Computed values

crystal & space group & system & functional & result \\
\hline
La$_2$Ta$_3$Nb$_3$O$_{18}$ & P-6 & - & HSE06 hybrid DFT & theoretical band gap 4.97 eV \\
Co$_3$Ni$_2$Te & P6$_3$/m & - & r2SCAN meta-GGA & K$_0$ 119 GPa \\
Ga$_7$TcSi$_8$O$_{28}$ & P1 & - & r2SCAN meta-GGA & G 68 GPa; Young's modulus E 172 GPa \\
Cs$_{12}$HfSiTe$_2$F$_{16}$ & P-3m1 & - & r²SCAN+rVV10 & formation energy from the elements -3.00 eV per atom \\
TiMoGa2Ge2 & F222 & - & r2SCAN meta-GGA & theoretical density 7.68 g/cc; energy relative to competing phases 51 meV per atom; cohesive energy E$_c$ 4.24 eV per atom; DOS(E$_F$) 0.38 per eV per atom \\
Cd$_2$OSe & I-42d & (101) facet & r2SCAN meta-GGA & surface energy 0.58 J m⁻² \\
NaLiAl2Te4 & I-42m & - & r²SCAN+rVV10 & V/N 31.6 A^3/atom \\
CdGaAlSiP$_4$ & I-4 & - & r2SCAN meta-GGA & G 48 GPa; Young's modulus E 121 GPa \\
Cs$_2$NaTaTe$_4$ & Fddd & - & r²SCAN+rVV10 & V/N 43.6 A^3/atom \\
Sc$_3$Hf$_2$N$_5$ & I4/mmm & - & r2SCAN meta-GGA & total magnetic moment per atom 0.00 μ_B/atom \\
TiSi$_2$N$_4$ & R-3 & (02-21) facet & r2SCAN meta-GGA & surface energy 2.25 J m⁻² \\
CuBe$_4$BTe$_6$ & C222 & interstitial H atom & the study of a defect (r²SCAN+rVV10, against HSE06's band edges) & defect formation energy (DFE) with E$_F$ at the center of the band gap, under defect-favoring growth conditions 1.02 eV \\
Cs$_4$ZnSe$_3$ & P-1 & (01-1) facet & r²SCAN+rVV10 & surface energy 0.22 J m⁻² \\
K$_3$ZnH$_5$ & I4/mcm & (100) facet & r2SCAN meta-GGA & IP 3.80 eV \\
PrRu2Si2 & P4/nmm & - & r2SCAN meta-GGA & current spin polarisation (positive for majority spin) 0.00 %; minimum plasma energy ħω_p over all directions 3.12 eV; ω$_p$ (maximum over directions) 4.40 eV; product of bulk resistivity and electron mean free path 14.0 10⁻¹⁶ Ω m²; ρλ along the best axis 11.9 10⁻¹⁶ Ω m²; ρ × λ (worst-case axis) 21.6 10⁻¹⁶ Ω m² \\
FeGaCrO$_4$ & Imma & - & r²SCAN+U & total magnetic moment per atom 0.00 μ_B/atom \\